DFT results

| Formula | Space group | Case | Functional | Remark | Result |
|---|---|---|---|---|---|
| carbon diselenide | P4$_{2}$/mnm, #136 | - | HSE06+D3 | - | theoretical smallest direct gap 3.255 eV; single-crystal elastic constant C11 2.77 GPa; single-crystal elastic constant C12 2.78 GPa; single-crystal elastic constant C13 2.48 GPa; single-crystal elastic constant C33 3.88 GPa; single-crystal elastic constant C44 0.92 GPa |
| NbW$_{5}$Mo | Fmm2, #42 | +0.75% biaxial strain in the (001) plane | HSE03 | - | density of states within about 0.2 eV of the Fermi energy 0.351 states/eV per atom |
| Ba3ZrTi2O9 | Pmm2 | - | r2SCAN | doubtful | orientationally averaged effective hole mass (harmonic average) 1.350 m_e |
| Al$_{7}$PAs$_{2}$Sb$_{4}$ | R3m, #160 | at 4 GPa | r2SCAN | - | volume 24.8 Å^3/atom |
| HgIn$_{4}$P$_{4}$Te | R3m, #160 | - | MACE-MPA-0 (machine-learned potential) | - | VRH shear modulus G 20.30 GPa; VRH Young's modulus 54.64 GPa; single-crystal elastic constant C11 91.91 GPa; single-crystal elastic constant C12 42.55 GPa; single-crystal elastic constant C13 38.51 GPa; single-crystal elastic constant C33 110.2 GPa |
| HfW4Si3C8 | P3m1 | +3% biaxial strain in the (0001) plane | PBEsol | - | volume 12.6 Å^3/atom |
| CaNiO$_{2}$ | P4/mmm, #123 | at 12 GPa | r2SCAN | - | unit-cell edge length a 3.695 Å; lattice parameter c 3.077 Å; theoretical density 5.169 g/cc; average nearest-neighbor distance ⟨d$_{NN}$⟩ 1.987 Å; shortest Ca–X distance (X in the first shell) 2.404 Å; maximum first-shell bond length around calcium 2.404 Å |
| WSSe | - | two-dimensional (2D) nanosheet | optB88-vdW | doubtful | E$_{vac}$ − E$_{VBM}$ 6.01 eV |
| NpMn2Si2 | I4/mmm | - | HSE06 | doubtful | volume 18.3 Å^3/atom |
| Nb$_{3}$Cr | P6$_{3}$/mmc, #194 | - | SevenNet-l3i5 (machine-learned potential) | doubtful | total energy with respect to the C2/m structure 93.00 meV atom⁻¹ |
| Ta$_{2}$Al$_{3}$ | Cmcm, #63 | at 15 GPa | r2SCAN | - | density of states within about 0.2 eV of the Fermi energy 0.522 states/eV per atom |
| C$_{14}$H$_{22}$Cl$_{2}$Cu$_{2}$N$_{4}$O$_{2}$ | P$\bar{1}$, #2 | at 4 GPa | r2SCAN+D3(BJ) | without LO-TO splitting | ω$_{max}$(Γ) 3301 cm-1 |
| C2H9N4Te4P | Cc | at 2.5 GPa | PET-OMat-S+D3(BJ) (machine-learned potential) | - | volume 13.6 Å^3/atom |
| CSi$_{3}$ | Pmmn, #59 | - | GFN1-xTB (tight binding) | - | volume 16.1 Å^3/atom |
| Ba2CoSeO6 | Fm-3m | - | r2SCAN | - | density of states within about 0.2 eV of the Fermi energy 0.587 states/eV per atom; degree of spin polarisation around E$_{F}$ -98.71 %; maximum site-projected spin moment 2.582 μB |
| C$_{7}$H$_{4}$F$_{2}$Se | P2$_{1}$/m, #11 | - | HISS+SOC | doubtful | effective mass of electrons 1.74 m_e |